{"compound": "rhombohedral InSbSeTe2", "space_group": "R3m", "system": "(0001) plane strained biaxially by -3%", "method": "PBE+D3(BJ)", "strain perpendicular to the (0001) plane [%]": 3.284}
{"compound": "GaAlN2", "space_group": "P3m1", "method": "GW (G0W0 from LDA)", "calculated Eg^dir [eV]": 4.356}
{"compound": "Co2GeSi2", "space_group": "I4/mmm", "method": "DFT-PBEsol", "formation energy [eV/atom]": -0.12}
{"compound": "orthorhombic Ta2Mo2Ge3Si5", "space_group": "Amm2", "method": "DFT-PBEsol", "formation energy [eV/atom]": -0.41}